Calculated properties

Nd₅AlTe₄ (I4/m); r2SCAN+rVV10; ρ: 6.62 g/cm3; energy relative to competing phases: 8 meV per atom; total density of states (TDOS) at EF: 0.38 per eV per atom
Ag₃BiSe₃ (P3̄1m); r2SCAN+rVV10; ρ: 7.61 g/cm3; energy relative to competing phases: 64 meV per atom; cohesive energy: 3.06 eV/atom
MgZr4C3 (P63/mmc); DFT (r2SCAN); ρ: 5.45 g/cm3; energy relative to competing phases: 28 meV per atom; cohesive energy: 6.70 eV/atom; total density of states (TDOS) at EF: 0.32 per eV per atom
Cu₂ZnO₄ (I4₁/amd); DFT (r2SCAN); ρ: 5.57 g/cm3; energy relative to competing phases: 36 meV per atom; cohesive energy: 3.84 eV/atom
fcc lanthanum metal (Fm3̄m), NM calculation; r2SCAN+rVV10; ρ: 6.48 g/cm3; cohesive energy: 4.22 eV/atom; total density of states (TDOS) at EF: 1.868 per eV per atom; vs lab value: La (P63/mmc): cohesive energy = 431 kJ/mol (atomisation enthalpy); La (fcc, Fm-3m): density = 6.15 g/cm³ (293 K)
zinc indium selenide (I4̄); r2SCAN+rVV10; ρ: 5.40 g/cm3; energy relative to competing phases: -20 meV per atom; cohesive energy: 3.26 eV/atom; vs lab value: density = 5.44 g/cm³ (defect chalcopyrite)
MgHfIr₂ (Fm3̄m); DFT (r2SCAN); ρ: 15.31 g/cm3; energy relative to competing phases: -88 meV per atom; cohesive energy: 6.51 eV/atom; total density of states (TDOS) at EF: 0.05 per eV per atom
Cu₂AlBTe₄ (I4̄); DFT (r2SCAN); ρ: 5.73 g/cm3; energy relative to competing phases: 93 meV per atom; cohesive energy: 3.47 eV/atom